* bixbyite In₂O₃, Hf-on-In substitution, in its lowest form at each charge: DFT (r2SCAN) (remark: not checked against measurements) lowest principal value of the elastic dipole (positive if it expands the crystal) (charge +1, Fermi level at the valence band top) -1.7 eV, middle principal value of the elastic dipole (positive if it expands the crystal) (charge +1, Fermi level at the valence band top) -1.2 eV, highest principal value of the elastic dipole (positive if it expands the crystal) (charge +1, Fermi level at the valence band top) -0.8 eV
* HfO2 (Pca21), C on O's site next to F on O's site, in its lowest form at each charge: DFT (r2SCAN) (remark: unreliable, as a carrier is only weakly bound; not checked against measurements) lowest principal value of the elastic dipole (positive if it expands the crystal) (charge -3, Fermi level at the valence band top) 5.6 eV, middle principal value of the elastic dipole (positive if it expands the crystal) (charge -3, Fermi level at the valence band top) 19.9 eV, highest principal value of the elastic dipole (positive if it expands the crystal) (charge -3, Fermi level at the valence band top) 28.4 eV
* 4H-SiC (P63mc), Ru on Si's site, in its lowest form at each charge: hybrid DFT (HSE06) (remark: not checked against measurements) lowest principal value of the elastic dipole (positive if it expands the crystal) (charge +1, Fermi level at the valence band top) 3.4 eV, middle principal value of the elastic dipole (positive if it expands the crystal) (charge +1, Fermi level at the valence band top) 7.0 eV, highest principal value of the elastic dipole (positive if it expands the crystal) (charge +1, Fermi level at the valence band top) 8.4 eV
* diamond cubic Si (Fd-3m), B on Si's site next to Te on Si's site, in its lowest form at each charge: DD-r2SCAN lowest principal value of the elastic dipole (positive if it expands the crystal) (charge +1, Fermi level at the valence band top) -2.8 eV, middle principal value of the elastic dipole (positive if it expands the crystal) (charge +1, Fermi level at the valence band top) -2.8 eV, highest principal value of the elastic dipole (positive if it expands the crystal) (charge +1, Fermi level at the valence band top) -0.7 eV
* AlN, Zn-on-Al substitution, in its lowest form at each charge: DFT (r2SCAN) (remark: not checked against measurements) lowest principal value of the elastic dipole (positive if it expands the crystal) (charge -1, Fermi level at the valence band top) -0.5 eV, middle principal value of the elastic dipole (positive if it expands the crystal) (charge -1, Fermi level at the valence band top) 8.5 eV, highest principal value of the elastic dipole (positive if it expands the crystal) (charge -1, Fermi level at the valence band top) 8.5 eV
* hexagonal La₂O₃ (P-3m1, no. 164), In in an interstitial position, in the lowest form on its migration path: DFT (PBEsol) (remark: a rival form or path lies close; not checked against measurements) lowest principal value of the elastic dipole (positive if it expands the crystal) (charge +1, Fermi level at the valence band top) 13.0 eV, middle principal value of the elastic dipole (positive if it expands the crystal) (charge +1, Fermi level at the valence band top) 19.0 eV, highest principal value of the elastic dipole (positive if it expands the crystal) (charge +1, Fermi level at the valence band top) 19.7 eV
* WC-type TaN, Ta vacancy complexed with an In-on-Ta substitution, in the lowest form on its migration path: DFT (r2SCAN) (remark: a rival form or path lies close; not checked against measurements) lowest principal value of the elastic dipole (positive if it expands the crystal) -13.3 eV, middle principal value of the elastic dipole (positive if it expands the crystal) 5.4 eV, highest principal value of the elastic dipole (positive if it expands the crystal) 7.7 eV
* beta-Si₃N₄, C-on-N substitution complexed with a B-on-Si substitution, in its lowest form at each charge: hybrid DFT (HSE06) (remark: the supercell may bias an open shell's anisotropy; not checked against measurements) lowest principal value of the elastic dipole (positive if it expands the crystal) (charge +1, Fermi level at the valence band top) -24.8 eV, middle principal value of the elastic dipole (positive if it expands the crystal) (charge +1, Fermi level at the valence band top) 2.6 eV, highest principal value of the elastic dipole (positive if it expands the crystal) (charge +1, Fermi level at the valence band top) 8.6 eV
* α-Al₂O₃, P-on-O substitution, in its lowest form at each charge: hybrid DFT (HSE06) (remark: not checked against measurements) lowest principal value of the elastic dipole (positive if it expands the crystal) (charge +1, Fermi level at the valence band top) 13.4 eV, middle principal value of the elastic dipole (positive if it expands the crystal) (charge +1, Fermi level at the valence band top) 25.0 eV, highest principal value of the elastic dipole (positive if it expands the crystal) (charge +1, Fermi level at the valence band top) 39.4 eV
* β-Ga₂O₃ (C2/m, no. 12), Re-on-Ga substitution, in its lowest form at each charge: DFT (r2SCAN) (remark: the supercell may bias an open shell's anisotropy; not checked against measurements) lowest principal value of the elastic dipole (positive if it expands the crystal) (charge +2, Fermi level at the valence band top) 2.5 eV, middle principal value of the elastic dipole (positive if it expands the crystal) (charge +2, Fermi level at the valence band top) 5.4 eV, highest principal value of the elastic dipole (positive if it expands the crystal) (charge +2, Fermi level at the valence band top) 7.9 eV
* monoclinic ZrO₂, O self-interstitial complexed with a Cl-on-O substitution, in its lowest form at each charge: hybrid DFT (HSE06) (remark: not checked against measurements) lowest principal value of the elastic dipole (positive if it expands the crystal) (charge -1, Fermi level at the valence band top) 1.8 eV, middle principal value of the elastic dipole (positive if it expands the crystal) (charge -1, Fermi level at the valence band top) 12.5 eV, highest principal value of the elastic dipole (positive if it expands the crystal) (charge -1, Fermi level at the valence band top) 18.9 eV
* InGaZnO₄ (P2/m, no. 10), Sn-on-In substitution complexed with a Li-on-Zn substitution, with its cations ordered, in its lowest form at each charge: DFT (r2SCAN) (remark: not checked against measurements) lowest principal value of the elastic dipole (positive if it expands the crystal) (charge 0) -5.3 eV, middle principal value of the elastic dipole (positive if it expands the crystal) (charge 0) -4.8 eV, highest principal value of the elastic dipole (positive if it expands the crystal) (charge 0) -3.8 eV
* rhombohedral perovskite LaAlO₃, Cu-on-Al substitution, in its lowest form at each charge: hybrid DFT (HSE06) (remark: rough, as the host's stress is far from linear; the supercell may bias an open shell's anisotropy; not checked against measurements) lowest principal value of the elastic dipole (positive if it expands the crystal) (charge 0) 3.4 eV, middle principal value of the elastic dipole (positive if it expands the crystal) (charge 0) 5.0 eV, highest principal value of the elastic dipole (positive if it expands the crystal) (charge 0) 5.0 eV
* GaN, N vacancy, in its lowest form at each charge: DFT (r2SCAN) (remark: not checked against measurements) lowest principal value of the elastic dipole (positive if it expands the crystal) (charge 0) -6.2 eV, middle principal value of the elastic dipole (positive if it expands the crystal) (charge 0) -3.8 eV, highest principal value of the elastic dipole (positive if it expands the crystal) (charge 0) 4.1 eV
* GaP, H in an interstitial position complexed with a P vacancy, in its lowest form at each charge: hybrid DFT (HSE06) (remark: not checked against measurements) lowest principal value of the elastic dipole (positive if it expands the crystal) (charge -1, Fermi level at the valence band top) -16.1 eV, middle principal value of the elastic dipole (positive if it expands the crystal) (charge -1, Fermi level at the valence band top) -3.9 eV, highest principal value of the elastic dipole (positive if it expands the crystal) (charge -1, Fermi level at the valence band top) 2.3 eV
* zinc-blende Si₀.₅Ge₀.₅, B in an interstitial position, an ordered alloy, in the lowest form on its migration path: hybrid DFT (HSE06) (remark: a rival form or path lies close; not checked against measurements) lowest principal value of the elastic dipole (positive if it expands the crystal) (charge +1, Fermi level at the valence band top) 1.3 eV, middle principal value of the elastic dipole (positive if it expands the crystal) (charge +1, Fermi level at the valence band top) 7.9 eV, highest principal value of the elastic dipole (positive if it expands the crystal) (charge +1, Fermi level at the valence band top) 15.4 eV